Calculated properties

LAK with a full core hole on r2SCAN geometries predicts that an O atom (neighbours In at 2.18 Å (which has 5 O), In at 2.22 Å (5 O), In at 2.26 Å (6 O), In at 2.27 Å (5 O)) in amorphous InGaZnO4 (cooled at 270 K/ps) (defect-free, quenched sample 8, 1 eV broadening, energy scale calibrated to ZnO's measured peak) (remark: such values missed their lab check; a learned potential made the glass) has an oxygen K-edge photoabsorption onset (defined by σ reaching 0.25 Mb) of 531.30 eV, an O K-edge absorption centroid position in the 528–548 eV window of 538.06 eV, a position of the 1st of 3 absorption peaks at the O K edge of 533.1 eV, an energy of the 2nd of 3 maxima in the oxygen K-edge X-ray absorption spectrum of 537.2 eV and an energy position of peak 3 of 3 in the O K-edge absorption spectrum of 547.3 eV.
r2SCAN with half a core hole predicts that an O atom (neighbours Ga at 1.84 Å (which has 4 O), Ga at 1.89 Å (4 O), Ga at 1.90 Å (4 O)) in a-GaZnO (Ga:Zn = 1:2) (melt-quench model no. 2, without defects, 1 eV smearing, energy calibration from the experimental ZnO peak position) (remark: such values missed their lab check; a learned potential made the glass) has an oxygen K-edge photoabsorption onset (defined by σ reaching 0.25 Mb) of 533.54 eV, an O K-edge absorption centroid position in the 528–548 eV window of 539.30 eV, a position of the 1st of 2 absorption peaks at the O K edge of 535.4 eV and an energy of the 2nd of 2 maxima in the oxygen K-edge X-ray absorption spectrum of 538.5 eV.
LAK with a full core hole on r2SCAN geometries gives an O atom (neighbours Ga at 1.90 Å (which has 4 O), Zn at 2.03 Å (4 O), Zn at 2.14 Å (4 O), In at 2.17 Å (4 O)) in amorphous In-Ga-Zn-O (In:Ga:Zn = 1:1:4) (melt-quench model no. 6, without defects, 1 eV smearing, energy calibration from the experimental ZnO peak position) (remark: such values missed their lab check; a learned potential made the glass) an oxygen K-edge photoabsorption onset (defined by σ reaching 0.25 Mb) of 531.93 eV, an O K-edge absorption centroid position in the 528–548 eV window of 538.38 eV, a position of the 1st of 3 absorption peaks at the O K edge of 535.0 eV, an energy of the 2nd of 3 maxima in the oxygen K-edge X-ray absorption spectrum of 537.6 eV and an energy position of peak 3 of 3 in the O K-edge absorption spectrum of 544.4 eV.
r2SCAN with half a core hole gives an O atom (neighbours Ga at 1.81 Å (which has 4 O), Ga at 1.96 Å (5 O), Ga at 1.98 Å (5 O)) in a-InGaO (In:Ga = 1:5) (melt-quench model no. 2, without defects, 1 eV smearing, energy calibration from the experimental ZnO peak position) (remark: such values missed their lab check; a learned potential made the glass) an oxygen K-edge photoabsorption onset (defined by σ reaching 0.25 Mb) of 532.02 eV, an O K-edge absorption centroid position in the 528–548 eV window of 539.49 eV, a position of the 1st of 2 absorption peaks at the O K edge of 533.8 eV and an energy of the 2nd of 2 maxima in the oxygen K-edge X-ray absorption spectrum of 541.1 eV.